Computed values

r²SCAN+rVV10 predicts that wurtzite GaN containing 16.7 at.% indium relative to total cations ((0001) film, -2% biaxial strain, Ga$_{40}$In$_8$N$_{48}$ SQS cell, homogeneous polarization switching via the h-BN-like structure) has a mean anion displacement between the two polarization states, relative to the cations of 1.367 Å and an effective anion charge averaged over the switching path of -2.91 e.
r2SCAN predicts that a defect pair of a vacant C site and a Ga atom occupying a Si lattice site (Va$_{\mathrm{C}}$–Ga$_{\mathrm{Si}}$) in 4H-SiC (4H polytype, charge -1, on the C site with 4 Si at 1.89 Å and the Si site with 4 C at 1.89 to 1.90 Å, atom: Ga with 3 C at 1.99 to 2.08 Å, part of the defect) (remark: the vacancy's electrons may be shared out unevenly) has a ground-state Bader charge of Ga of 1.01 e.
optB86b-vdW on r²SCAN geometries predicts that interstitial Cd in WSi2 (space group I4/mmm) (remark: not checked against measurements; may not be converged with the cell's size; a lower, disordered structure isn't counted; it pushes an atom of Si off its site) has an E$_{sol}$(Cd) vs. bulk Cd of 7.81 eV.
RPBE//rev-vdW-DF2 gives the reaction Si3H8* + Cl* → SiH3SiH2SiH2* + HCl* on Si-terminated Mo3Si(110) precovered with 8.9 Cl per nm² (1.35 nm² cell) (remark: the surface itself rearranges; the layer rearranges into a higher form than its reference, and a lower one may exist; an adsorbed state may be short-lived; the barrier may be too high, as the path starts above the reactants' lowest state) a reverse reaction barrier with respect to separately adsorbed products of 4.53 eV.
HSE06-D3(BJ)//r²SCAN+rVV10 gives the reaction Hf(CH3COO)* + 3 Cl* → Hf vacancy + HfCl3(CH3COO)(g) at a top Hf atom (originally bonded to 4 O and 3 Cl) on m-HfO$_2$($\bar{1}$11) chlorinated to 9.2 Cl per nm² (lateral cell area of 1.31 nm²) (remark: not checked against measurements; includes the strain of a crowded layer; may include a rearrangement of the surface) an E$_{des}$(etch product) of 2.62 eV.
optB88-vdW//rev-vdW-DF2 gives the reaction Ir(hfac)(CO)2* + O* → Ir(CF3C(O)CC(CF3)O)(CO)2* + OH* on Ir(211) precovered with 5.5 O per nm² (1.82 nm² cell, hfac: hexafluoroacetylacetonate) (remark: the same calculation in rev-vdW-DF2 missed its lab check on clean surfaces' barriers; the layer rearranges into a higher form than its reference, and a lower one may exist; the search may have missed a lower arrangement of the layer) a transition-state energy relative to the separately adsorbed reactants of 0.87 eV.
PBEsol ΔSCF on r²SCAN+rVV10 geometries predicts that a surface Zr atom (bonded to 6 O, and to O of the adsorbate; 1.2 Å below the adsorbate-free surface's top heavy atom) beside reacted SiMe3(OH) (split into C3H9OSi (on Zr) and H (on O)) on pristine monoclinic ZrO$_2$($\bar{1}$11) (coverage 0.75 × 10¹⁴ cm⁻²) (remark: its lab check passed, but had no case like this; other products may be lower; less sure for a transition metal in a compound) has a XPS chemical shift of Zr 3d5/2 from the substrate component of -0.24 eV.
harmonic transition-state theory on RPBE//rev-vdW-DF2 gives CH$_3$CH(CH$_3$)NH* dissociating to CH$_3$CH(CH$_3$)N* + H* on Al/Cu-terminated η2-CuAl(001) (b < c < a) a 200 °C forward rate constant, log10(k/s⁻¹) of -1.2, a 300 °C forward rate constant, log10(k/s⁻¹) of 1.3, a 400 °C forward rate constant, log10(k/s⁻¹) of 3.1 and a log10 k$_b$ (s⁻¹ per site, unit coverages) at 300 °C of 7.8.
binary-encounter-Bethe (BEB) theory on G0W0 levels//ωB97X-D3(BJ) predicts that gaseous Mo(OH)4 (name: tetrahydroxomolybdenum) (remark: not checked against measurements) has a total electron impact ionisation cross-section at 50 eV of 12.3 Å², a total electron impact ionisation cross-section at 70 eV of 13.5 Å², a total electron impact ionisation cross-section at 100 eV of 13.7 Å², a total electron impact ionisation cross-section at 200 eV of 11.6 Å², a total electron impact ionisation cross-section at 500 eV of 7.15 Å² and a total electron impact ionisation cross-section at 1000 eV of 4.43 Å².
rev-vdW-DF2//r²SCAN+rVV10 predicts that the etch step *RuCl3 + *Cl → RuCl4(g) (the Ru is an adatom, and takes Cl from the terrace) on RuAl(110) with 4.0 Cl per nm² on its terrace (1.00 nm² cell) (remark: not checked against measurements; its electronic state is in doubt; r2SCAN+rVV10's magnetism here may be an artefact) has an E$_{act}$ of 0.02 eV and an E$_{TS}$ − E$_{products}$(ads) of 0.52 eV.
r²SCAN-D4/SMD//B3LYP-D4 predicts that Si-Si bond cleavage in SiH$_2$(SiH$_3$)-SiH$_3$ (a cluster model of silicon) by HF in aqueous solution (6 additional explicit water molecules, 1 M etchant, associative mechanism) (remark: this method missed its lab check) has a Gibbs free energy barrier at 25 °C (largest rise from the reactants or any preceding minimum) of 105.5 kJ mol⁻¹ and a log10 of the pseudo-first-order Eyring rate constant per bond in s⁻¹ at 25 °C and 1 mol/L etchant of -5.7.
r²SCAN ΔSCF on r²SCAN+rVV10 geometries gives a surface Co atom (bonded to 9 Co, and to As of the adsorbate; 0.1 Å above the adsorbate-free surface's top heavy atom) beside intact adsorbed AsH3 on bare Co(0001) (coverage 1.19 per nm²) (remark: its lab check passed, but had no case like this; at best metastable, as a reacted form is lower; about the mean of a spin-split line) a XPS chemical shift of Co 2p3/2 from the substrate component of -0.03 eV, a Co 2p3/2 XPS shift due to initial-state effects, measured from the substrate's own peak of -0.22 eV and a final-state contribution to the Co 2p3/2 core-level shift relative to the substrate peak of 0.19 eV.
RPBE//r²SCAN+rVV10 predicts that the reaction O-H* + Zr(NMe2)4 → O-Zr(NMe2)3* + HNMe2 (first ligand exchange) on α-Al$_2$O$_3$(0001) after chlorination, bearing 5.1 terminal Cl and 5.1 bridging OH per nm² (1.37 nm² slab cell) (remark: not checked against measurements) has a ΔE$_{ads}$ before reaction (negative if bound) of 1.42 eV, an E$_{rxn}$ at the most stable site found (separated products vs. separated reactants) of 1.81 eV and a ΔE$_{rxn}$ from the separated reactants to the adsorbed products, prior to desorption of 3.25 eV.
r²SCAN with semicore states gives an O atom (bonded to 3 Ga and 1 Zn at 1.92 to 2.22 Å) in gallium zinc oxide (amorphous, 1 Ga per 1 Zn) (melt-quench model no. 5, without defects) (remark: such values missed their lab check; a learned potential made the glass) an oxygen-17 quadrupolar coupling C_Q of 3.70 MHz.
one-shot HSE06 on r²SCAN+rVV10 orbitals and geometries predicts that an isolated MgO(100) slab of 7 cation planes built from the B1 (Fm-3m) phase (3×3, bare, 1 Sr for Mg per cell (79 Å²), dopants in the topmost cation layer) (remark: not checked against measurements; the k-mesh can miss a band edge) has a dopant-side surface ionization potential of 5.21 eV, an IP (far surface) of 6.27 eV, an E$_{vac}$ − E$_{CBM}$ at the surface near the dopants of 0.90 eV, a depth of the conduction band minimum below the vacuum level of the far face of 1.95 eV and a calculated band gap E$_g$ (counting any surface states) of 4.32 eV.
optB88-vdW on rev-vdW-DF2 geometries predicts that an ordered monolayer of the carboxylic acid C8H8O2 (R-COOH → RCOO* + ½ H2, R = benzyl) on unmodified platinum (111) (areal density 4.28 nm⁻², 2-molecule supercell) (remark: not checked against measurements; noisy by about 0.05 eV) has a work function of the surface without the monolayer of 5.98 eV.
detailed balance with unit sticking on rev-vdW-DF2 predicts that HMe-amd adsorbed on Al-terminated Ni2Al3(10-11) (HMe-amd: N,N'-dimethylacetamidine) (remark: this method missed its lab check on binding energies) has a log10(k$_d$/s⁻¹) for desorption at 200 °C of -6.9, a log10(k$_d$/s⁻¹) for desorption at 300 °C of -2.2 and a log10(k$_d$/s⁻¹) for desorption at 400 °C of 1.1.
r²SCAN with semicore states gives an In atom (bonded to 6 O at 2.12 to 2.24 Å) in amorphous oxide with a metal composition of In:Ga:Zn = 1:3:6 (melt-quench model no. 5, without defects) (remark: such values missed their lab check, which had only other elements; a learned potential made the glass) a ¹¹⁵In quadrupole coupling C_Q (eQV_zz/h) of -92 MHz.
PBEsol + Boltzmann transport gives LuAlSi (space group Cmcm) (remark: the same calculation in r2SCAN missed its lab check) an EMFP at 295 K, ∥ a (ρλ product / phonon-limited resistivity) of 11.1 nm, an electron mean free path λ along b at 295 K, from the ρλ product and the phonon-limited resistivity of 10.9 nm, an electron mean free path λ along c at 295 K, from the ρλ product and the phonon-limited resistivity of 14.1 nm, an electron mean free path along [100], weighted by contribution to the current, at 295 K of 12.5 nm, a current-weighted electron MFP along b at 295 K of 11.5 nm and a λ$_e$ along c (current-weighted, T = 295 K) of 16.1 nm.
r²SCAN with semicore states gives an O atom (bonded to 3 Zn at 1.91 to 1.95 Å) in gallium zinc oxide (amorphous, 1 Ga per 5 Zn) (melt-quench model no. 7, without defects) (remark: such values missed their lab check; a learned potential made the glass) an oxygen-17 quadrupolar coupling C_Q of 2.53 MHz.
r²SCAN ΔSCF on HSE06 geometries gives an O atom (bonded to 1 Si at 1.62 Å and 2 Hf at 2.08 to 2.48 Å; 2.8 Å from the defect's centre; 0.2 Å into the monoclinic HfO2 from the interface) at an O vacancy (charge 0; 0.6 Å into the amorphous SiO2 from the interface) in a stack of monoclinic HfO$_2$(001) film on an amorphous SiO$_2$ substrate (remark: atoms' shifts narrowly missed their lab check; one small model of the interface) an O 1s XPS chemical shift from the mean line inside the monoclinic HfO$_2$ layer of the defect-free stack of 0.43 eV.
G0W0@ωB97X-D3(BJ)//ωB97X-D3(BJ) predicts that gaseous Al(iBu) (name: isobutylaluminium) (remark: not checked against measurements) has an E$_B$ of occupied level 2 (numbered from the HOMO, degenerate levels grouped) of 11.4 eV, an E$_B$ of occupied level 3 (numbered from the HOMO, degenerate levels grouped) of 11.8 eV, an E$_B$ of occupied level 4 (numbered from the HOMO, degenerate levels grouped) of 11.9 eV, an E$_B$ of occupied level 5 (numbered from the HOMO, degenerate levels grouped) of 12.6 eV, an E$_B$ of occupied level 6 (numbered from the HOMO, degenerate levels grouped) of 13.0 eV and an E$_B$ of occupied level 7 (numbered from the HOMO, degenerate levels grouped) of 13.9 eV.
HSE06-D3(BJ)//r²SCAN+rVV10 with a ωB97M-V cluster correction predicts that the etch step (*N)2(*NH)Sn(NH2) + HF(g) → (*N)2(*NH)SnF + NH3(g) (HF replacing NH2; Sn in place of the reacting Si atom) on (0001) surface of β-Si$_3$N$_4$ terminated by NH$_2$ (6.0 nm⁻²) and NH (6.0 nm⁻²) (periodic slab with a lateral area of 1.50 nm²) (remark: r2SCAN+rVV10 missed its lab check on barriers) has an E(TS) − E(adsorbed reactants) of 0.28 eV, an energy of the transition state with respect to the infinitely separated reactants of -0.47 eV and a transition-state energy relative to the adsorbed products of 0.34 eV.
r²SCAN+rVV10 gives the band of the Si-Si stretch of SiH2 bonded to Cl and Si (mixed with the motion of the slab's own bonds; one mode per cell) at the reacting site after the step SiH2Cl2(g) → SiH2Cl* + Cl* (at two neighbouring top atoms (bare Si and bare Si)) on otherwise H-covered Si(111) (1.2 nm² cell) (remark: the product may have lower forms; less sure, as it couples to atoms that were held) a participation of the named motion in the band of 65 %.
r2SCAN predicts that Mn$_{\mathrm{i}}$ migration in hexagonal TaN (space group No. 189) (remark: not checked against measurements; a lower path may be missing) has a migration energy along [001] of 1.37 eV and an E$_m$ (3D), upper bound of 1.79 eV.
r²SCAN-D4//ωB97X-D3(BJ) predicts that the gas-phase dissociative ionization e⁻ + ScH(NMe2)2 → Sc(NMe2)2 + H⁺ + 2 e⁻ (remark: not checked against measurements) has a thermodynamic energy threshold E$_{thr}$ at 0 K of 16.70 eV.
r²SCAN + transition-state theory with a kT/h prefactor predicts that near-interface trivalent silicon (two Si back bonds, one O back bond), HfSiO$_4$ on Si(001) (0.7 Å into the Si from interface 1, the upper (001) face of Si against HfSiO4, total charge 0, reaction: Si-H + H′2 → Si-H′ + HH′) (remark: one path at one site in one model; the same calculation in HSE06 missed its lab check) has a log10 k$_f$ (k$_f$ in s⁻¹, ZPE-corrected) at 125 °C of -13.8 and a log10 k$_f$ (k$_f$ in s⁻¹, ZPE-corrected) at 400 °C of -2.7.
rev-vdW-DF2//r²SCAN+rVV10 gives the reaction Sn* + 4 F* + 4 HCOOH(g) → Sn vacancy + Sn(HCOO)4(g) + 4 HF(g) at a top Sn atom (originally bonded to 5 O and 1 F) on fluorine-terminated rutile SnO$_2$(110) at 9.3 F nm⁻² (lateral cell area of 1.29 nm²) (remark: r2SCAN+rVV10 missed its lab check on which materials etch; sensitive to the slab's thickness) a total reaction energy per atom removed of 4.31 eV.
LAK on r²SCAN geometries predicts that the 36 In atoms in amorphous oxide with a metal composition of In:Ga:Zn = 3:2:1 (melt-quench model no. 5, without defects) (remark: such values missed their lab check, which had only other elements; a learned potential made the glass) has a mean absolute C_Q(¹¹⁵In) (all sites) of 218 MHz, a mean indium-115 quadrupolar coupling magnitude C_Q for the 3 atoms with 4 oxygen nearest neighbours of 255 MHz, a mean indium-115 quadrupolar coupling magnitude C_Q for the 7 atoms with 5 oxygen nearest neighbours of 261 MHz and a mean indium-115 quadrupolar coupling magnitude C_Q for the 26 atoms with 6 oxygen nearest neighbours of 202 MHz.
harmonic transition-state theory on optB88-vdW//rev-vdW-DF2 predicts that HCOOH* → COOH* + H* on Ru(10$\bar{1}$5) precovered with 0.6 cymene nm⁻² (1.69 nm² cell, cymene: p-cymene) (remark: the same calculation in rev-vdW-DF2 missed its lab check on clean surfaces' barriers; an adsorbed state may be short-lived; the search may have missed a lower arrangement of the layer) has a 200 °C forward rate constant, log10(k/s⁻¹) of 9.8, a 300 °C forward rate constant, log10(k/s⁻¹) of 10.4 and a 400 °C forward rate constant, log10(k/s⁻¹) of 10.9.
transition-state theory on RPBE predicts that a single Ga atom adsorbed on Fe(100) (remark: the same calculation in r2SCAN+rVV10 missed its lab check on barriers) has an adatom hop rate per path along the easy diffusion direction at 25 °C of 34 s⁻¹, an adatom hop rate per path along the easy diffusion direction at 100 °C of 5900 s⁻¹, an adatom hop rate per path along the easy diffusion direction at 250 °C of 2.1e+06 s⁻¹ and an adatom hop rate per path along the easy diffusion direction at 400 °C of 5.3e+07 s⁻¹.
LAK on r²SCAN geometries gives an O atom (bonded to 3 Ga; 3.80 Å from the defect) at an O vacancy (charge 0; the missing O was bonded to 2 Ga; nearest metals Ga at 1.7 Å, Ga at 1.7 Å, Zn at 2.7 Å, Ga at 2.9 Å and Zn at 3.1 Å) in amorphous oxide with a metal composition of In:Ga:Zn = 1:4:1 (remark: such values missed their lab check; a learned potential made the glass) an oxygen-17 quadrupolar coupling C_Q of 4.66 MHz.